Simulation summary

Task: estimate the PBE result for a (11-20)-oriented ScAlO3 surface (space group #161) (t_film = 7.6 Å).
Answer: ionization energy 6.63 eV

Q: What does HSE06@PBE give for a (100) film of Al2O3 (about 12 Å thick, with In for the outermost Al)?
A: The ionization energy is 7.71 eV.

Q: What does HSE06 give for the (10-10) surface of wurtzite InN (space group P63mc) (12.4 Å film)?
A: The ionization energy is 5.72 eV.

Task: estimate the PBEsol result for a (100)-oriented GaAl4As5 surface (space group #82) (t_film = 9.0 Å).
Answer: ionization energy 4.93 eV

Q: What does PBE give for a (11-20)-oriented Al2CS surface (space group #156) (t_film = 8.6 Å)?
A: The ionization energy is 4.70 eV.

Task: estimate the HSE06@PBE result for a (110)-oriented NaCl-type CsI surface (t_film = 13.9 Å).
Answer: ionization energy 5.79 eV
As measured, CsI (Pm-3m) has an ionisation energy of 6.4 eV (photoemission threshold).

Q: What does PBE give for a (11-20) thin film of TlBiTe2 (around 11 angstroms thick, outermost bismuth swapped out for scandium)?
A: The ionization energy is 4.43 eV.

Task: estimate the PBEsol result for the (001) surface of monoclinic ZrO2 (space group P21/c) (10.6 Å film).
Answer: ionization energy 7.17 eV